Formula, System, Method, Dipole moment [D]
gaseous SnH(OH)3, name: hydridotrihydroxotin, ωB97M-V without VV10//ωB97X-D3(BJ), 0.48